Calculated properties

When triclinic Ga2 Rb4 S5 in P-1 is calculated with r2SCAN+rVV10 shifted to the HSE06 gap, the direct absorption edge (α = 1 μm⁻¹) is 4.02 eV, the calculated E_onset − E_g is 0.24 eV, the direct absorption edge (α = 10 μm⁻¹) is 4.47 eV, the α_direct at λ = 589 nm is 0.00 per μm and the limiting efficiency of a 0.5-micrometre-thick solar cell based on the direct absorption spectrum is 0.1 %.

We ran r2SCAN shifted to the HSE06 gap on orthorhombic B6 Br1 Na3 O10 in Pnma and found that its direct absorption edge (α = 1 μm⁻¹) is 6.26 eV, its calculated E_onset − E_g is 0.10 eV, its direct absorption edge (α = 10 μm⁻¹) is 7.27 eV, its α_direct at λ = 589 nm is 0.00 per μm and its limiting efficiency of a 0.5-micrometre-thick solar cell based on the direct absorption spectrum is 0.0 %.

When trigonal Cl9 K3 Mg2 Pb1 in P-3m1 is calculated with r2SCAN+rVV10 shifted to the HSE06 gap, the direct absorption edge (α = 1 μm⁻¹) is 5.37 eV, the calculated E_onset − E_g is 0.20 eV, the direct absorption edge (α = 10 μm⁻¹) is 5.38 eV, the α_direct at λ = 589 nm is 0.00 per μm and the limiting efficiency of a 0.5-micrometre-thick solar cell based on the direct absorption spectrum is 0.0 %.

When rhombohedral Co1 O6 Rh2 Ti1 in R3 is calculated with r2SCAN+U shifted to the HSE06 gap, the direct absorption edge (α = 1 μm⁻¹) is 2.89 eV, the calculated E_onset − E_g is 0.11 eV, the direct absorption edge (α = 10 μm⁻¹) is 2.96 eV, the α_direct at λ = 589 nm is 0.00 per μm and the limiting efficiency of a 0.5-micrometre-thick solar cell based on the direct absorption spectrum is 5.6 %.

We ran r2SCAN+rVV10 shifted to the HSE06 gap on rhombohedral Br2 F1 Pm1 in R3m (remark: 4f levels left out) and found that its direct absorption edge (α = 1 μm⁻¹) is 5.12 eV, its calculated E_onset − E_g is 0.33 eV, its direct absorption edge (α = 10 μm⁻¹) is 6.14 eV, its α_direct at λ = 589 nm is 0.00 per μm and its limiting efficiency of a 0.5-micrometre-thick solar cell based on the direct absorption spectrum is 0.0 %.

When rhombohedral Cl6 In1 K2 Y1 in R3 is calculated with r2SCAN+rVV10 shifted to the HSE06 gap, the direct absorption edge (α = 1 μm⁻¹) is 4.51 eV, the calculated E_onset − E_g is 0.03 eV, the direct absorption edge (α = 10 μm⁻¹) is 4.60 eV, the α_direct at λ = 589 nm is 0.00 per μm and the limiting efficiency of a 0.5-micrometre-thick solar cell based on the direct absorption spectrum is 0.0 %.

We ran r2SCAN shifted to the HSE06 gap on K2AuPO4 in P21/m and found that its direct absorption edge (α = 1 μm⁻¹) is 3.93 eV, its calculated E_onset − E_g is 0.72 eV, its direct absorption edge (α = 10 μm⁻¹) is 3.98 eV, its α_direct at λ = 589 nm is 0.00 per μm and its limiting efficiency of a 0.5-micrometre-thick solar cell based on the direct absorption spectrum is 0.1 %.

We ran r2SCAN+rVV10 shifted to the HSE06 gap on monoclinic Br1 I1 Sr1 in C2/m and found that its direct absorption edge (α = 1 μm⁻¹) is 5.30 eV, its calculated E_onset − E_g is 0.22 eV, its direct absorption edge (α = 10 μm⁻¹) is 5.68 eV, its α_direct at λ = 589 nm is 0.00 per μm and its limiting efficiency of a 0.5-micrometre-thick solar cell based on the direct absorption spectrum is 0.0 %.

When KCu2H3P2O8F2 in C2/m is calculated with r2SCAN shifted to the HSE06 gap, the direct absorption edge (α = 1 μm⁻¹) is 4.29 eV, the calculated E_onset − E_g is 0.06 eV, the direct absorption edge (α = 10 μm⁻¹) is 4.34 eV, the α_direct at λ = 589 nm is 0.00 per μm and the limiting efficiency of a 0.5-micrometre-thick solar cell based on the direct absorption spectrum is 0.0 %.

We ran r2SCAN+rVV10 shifted to the HSE06 gap on monoclinic C8H8CuN14O4 in P21/c and found that its direct absorption edge (α = 1 μm⁻¹) is 4.40 eV, its calculated E_onset − E_g is 0.01 eV, its direct absorption edge (α = 10 μm⁻¹) is 6.64 eV, its α_direct at λ = 589 nm is 0.00 per μm and its limiting efficiency of a 0.5-micrometre-thick solar cell based on the direct absorption spectrum is 0.0 %.

We ran r2SCAN shifted to the HSE06 gap on orthorhombic Hf1 La2 O5 in Pnma and found that its direct absorption edge (α = 1 μm⁻¹) is 5.52 eV, its calculated E_onset − E_g is 0.23 eV, its direct absorption edge (α = 10 μm⁻¹) is 6.12 eV, its α_direct at λ = 589 nm is 0.00 per μm and its limiting efficiency of a 0.5-micrometre-thick solar cell based on the direct absorption spectrum is 0.0 %.

We ran r2SCAN+U shifted to the HSE06 gap on monoclinic Cl6 Tl2 U1 in P21/c and found that its direct absorption edge (α = 1 μm⁻¹) is 4.50 eV, its calculated E_onset − E_g is 1.23 eV, its direct absorption edge (α = 10 μm⁻¹) is 5.12 eV, its α_direct at λ = 589 nm is 0.00 per μm and its limiting efficiency of a 0.5-micrometre-thick solar cell based on the direct absorption spectrum is 0.2 %.

When monoclinic Br8 K1 Sc1 Sn2 in P2/m is calculated with r2SCAN+rVV10 shifted to the HSE06 gap, the direct absorption edge (α = 1 μm⁻¹) is 3.04 eV, the calculated E_onset − E_g is 0.08 eV, the direct absorption edge (α = 10 μm⁻¹) is 3.38 eV, the α_direct at λ = 589 nm is 0.00 per μm and the limiting efficiency of a 0.5-micrometre-thick solar cell based on the direct absorption spectrum is 3.9 %.

When tetragonal K1 La1 O4 Zr1 in P-421m is calculated with r2SCAN shifted to the HSE06 gap, the direct absorption edge (α = 1 μm⁻¹) is 5.43 eV, the calculated E_onset − E_g is 0.21 eV, the direct absorption edge (α = 10 μm⁻¹) is 6.40 eV, the α_direct at λ = 589 nm is 0.00 per μm and the limiting efficiency of a 0.5-micrometre-thick solar cell based on the direct absorption spectrum is 0.0 %.

We ran r2SCAN+U shifted to the HSE06 gap on monoclinic Cr1 F6 Sr1 in C2/m and found that its direct absorption edge (α = 1 μm⁻¹) is 3.19 eV, its calculated E_onset − E_g is 0.21 eV, its direct absorption edge (α = 10 μm⁻¹) is 4.86 eV, its α_direct at λ = 589 nm is 0.00 per μm and its limiting efficiency of a 0.5-micrometre-thick solar cell based on the direct absorption spectrum is 2.1 %.

We ran r2SCAN shifted to the HSE06 gap on monoclinic K1 Li1 N2 Ti1 in C2/m and found that its direct absorption edge (α = 1 μm⁻¹) is 3.36 eV, its calculated E_onset − E_g is 0.37 eV, its direct absorption edge (α = 10 μm⁻¹) is 3.59 eV, its α_direct at λ = 589 nm is 0.00 per μm and its limiting efficiency of a 0.5-micrometre-thick solar cell based on the direct absorption spectrum is 1.7 %.

When C12H12O6P2 in P21/c is calculated with r2SCAN+rVV10 shifted to the HSE06 gap, the direct absorption edge (α = 1 μm⁻¹) is 4.00 eV, the calculated E_onset − E_g is 0.17 eV, the direct absorption edge (α = 10 μm⁻¹) is 4.04 eV, the α_direct at λ = 589 nm is 0.00 per μm and the limiting efficiency of a 0.5-micrometre-thick solar cell based on the direct absorption spectrum is 0.0 %.

When Ba3SiSe5 in Pnma is calculated with r2SCAN+rVV10 shifted to the HSE06 gap, the direct absorption edge (α = 1 μm⁻¹) is 3.27 eV, the calculated E_onset − E_g is 0.17 eV, the direct absorption edge (α = 10 μm⁻¹) is 3.82 eV, the α_direct at λ = 589 nm is 0.00 per μm and the limiting efficiency of a 0.5-micrometre-thick solar cell based on the direct absorption spectrum is 2.3 %.

When monoclinic Ca1 Cs1 O4 P1 in P21/m is calculated with r2SCAN shifted to the HSE06 gap, the direct absorption edge (α = 1 μm⁻¹) is 7.44 eV, the calculated E_onset − E_g is 0.78 eV, the direct absorption edge (α = 10 μm⁻¹) is 7.88 eV, the α_direct at λ = 589 nm is 0.00 per μm and the limiting efficiency of a 0.5-micrometre-thick solar cell based on the direct absorption spectrum is 0.0 %.

We ran r2SCAN shifted to the HSE06 gap on hexagonal B1 Ba1 F10 P1 in P-62m and found that its direct absorption edge (α = 1 μm⁻¹) is 10.90 eV, its calculated E_onset − E_g is 0.88 eV, its direct absorption edge (α = 10 μm⁻¹) is 11.55 eV, its α_direct at λ = 589 nm is 0.00 per μm and its limiting efficiency of a 0.5-micrometre-thick solar cell based on the direct absorption spectrum is 0.0 %.

We ran r2SCAN+U+rVV10 shifted to the HSE06 gap on tetragonal Cl4 Cs2 Fe1 in I4/mmm and found that its direct absorption edge (α = 1 μm⁻¹) is 4.96 eV, its calculated E_onset − E_g is 0.94 eV, its direct absorption edge (α = 10 μm⁻¹) is 5.00 eV, its α_direct at λ = 589 nm is 0.00 per μm and its limiting efficiency of a 0.5-micrometre-thick solar cell based on the direct absorption spectrum is 0.0 %.

When monoclinic K4 O4 Si1 in P21/c is calculated with r2SCAN shifted to the HSE06 gap, the direct absorption edge (α = 1 μm⁻¹) is 5.69 eV, the calculated E_onset − E_g is 1.04 eV, the direct absorption edge (α = 10 μm⁻¹) is 6.17 eV, the α_direct at λ = 589 nm is 0.00 per μm and the limiting efficiency of a 0.5-micrometre-thick solar cell based on the direct absorption spectrum is 0.0 %.

We ran r2SCAN+rVV10 shifted to the HSE06 gap on triclinic Cd1 H1 K2 S4 Sb1 in P-1 and found that its direct absorption edge (α = 1 μm⁻¹) is 3.74 eV, its calculated E_onset − E_g is 0.12 eV, its direct absorption edge (α = 10 μm⁻¹) is 3.91 eV, its α_direct at λ = 589 nm is 0.00 per μm and its limiting efficiency of a 0.5-micrometre-thick solar cell based on the direct absorption spectrum is 0.5 %.

We ran r2SCAN+rVV10 shifted to the HSE06 gap on rhombohedral Br8 Ca3 Sr1 in R-3m and found that its direct absorption edge (α = 1 μm⁻¹) is 6.10 eV, its calculated E_onset − E_g is 0.43 eV, its direct absorption edge (α = 10 μm⁻¹) is 6.45 eV, its α_direct at λ = 589 nm is 0.00 per μm and its limiting efficiency of a 0.5-micrometre-thick solar cell based on the direct absorption spectrum is 0.0 %.

When monoclinic Br6 Cr1 Cs2 V1 in C2/m is calculated with r2SCAN+U+rVV10 shifted to the HSE06 gap, the direct absorption edge (α = 1 μm⁻¹) is 2.89 eV, the calculated E_onset − E_g is 0.04 eV, the direct absorption edge (α = 10 μm⁻¹) is 5.40 eV, the α_direct at λ = 589 nm is 0.00 per μm and the limiting efficiency of a 0.5-micrometre-thick solar cell based on the direct absorption spectrum is 2.1 %.

When monoclinic F2 H4 N2 Zr1 in C2/m is calculated with r2SCAN+rVV10 shifted to the HSE06 gap, the direct absorption edge (α = 1 μm⁻¹) is 4.35 eV, the calculated E_onset − E_g is 0.13 eV, the direct absorption edge (α = 10 μm⁻¹) is 4.35 eV, the α_direct at λ = 589 nm is 0.00 per μm and the limiting efficiency of a 0.5-micrometre-thick solar cell based on the direct absorption spectrum is 0.0 %.

We ran r2SCAN+rVV10 shifted to the HSE06 gap on monoclinic Cd3 Cl8 Na2 in C2/m and found that its direct absorption edge (α = 1 μm⁻¹) is 5.36 eV, its calculated E_onset − E_g is 0.29 eV, its direct absorption edge (α = 10 μm⁻¹) is 6.00 eV, its α_direct at λ = 589 nm is 0.00 per μm and its limiting efficiency of a 0.5-micrometre-thick solar cell based on the direct absorption spectrum is 0.0 %.

We ran r2SCAN+U shifted to the HSE06 gap on orthorhombic F1 Fe1 Na1 O4 P1 in Pbcn and found that its direct absorption edge (α = 1 μm⁻¹) is 3.79 eV, its calculated E_onset − E_g is 0.01 eV, its direct absorption edge (α = 10 μm⁻¹) is 4.00 eV, its α_direct at λ = 589 nm is 0.00 per μm and its limiting efficiency of a 0.5-micrometre-thick solar cell based on the direct absorption spectrum is 0.3 %.

We ran r2SCAN shifted to the HSE06 gap on orthorhombic C4 Co1 N6 in Pnnm and found that its direct absorption edge (α = 1 μm⁻¹) is 4.12 eV, its calculated E_onset − E_g is 0.13 eV, its direct absorption edge (α = 10 μm⁻¹) is 5.33 eV, its α_direct at λ = 589 nm is 0.00 per μm and its limiting efficiency of a 0.5-micrometre-thick solar cell based on the direct absorption spectrum is 0.0 %.

We ran r2SCAN shifted to the HSE06 gap on orthorhombic Cu2 F7 Li3 in Cmc21 and found that its direct absorption edge (α = 1 μm⁻¹) is 4.61 eV, its calculated E_onset − E_g is 0.00 eV, its direct absorption edge (α = 10 μm⁻¹) is 4.63 eV, its α_direct at λ = 589 nm is 0.00 per μm and its limiting efficiency of a 0.5-micrometre-thick solar cell based on the direct absorption spectrum is 0.0 %.

We ran r2SCAN+U shifted to the HSE06 gap on CaMgVF6 in P-31c and found that its direct absorption edge (α = 1 μm⁻¹) is 5.11 eV, its calculated E_onset − E_g is 1.24 eV, its direct absorption edge (α = 10 μm⁻¹) is 9.56 eV, its α_direct at λ = 589 nm is 0.00 per μm and its limiting efficiency of a 0.5-micrometre-thick solar cell based on the direct absorption spectrum is 0.0 %.

When LiTbO2 in Pnma is calculated with r2SCAN shifted to the HSE06 gap (remark: 4f levels left out), the direct absorption edge (α = 1 μm⁻¹) is 6.32 eV, the calculated E_onset − E_g is 0.09 eV, the direct absorption edge (α = 10 μm⁻¹) is 6.70 eV, the α_direct at λ = 589 nm is 0.00 per μm and the limiting efficiency of a 0.5-micrometre-thick solar cell based on the direct absorption spectrum is 0.0 %.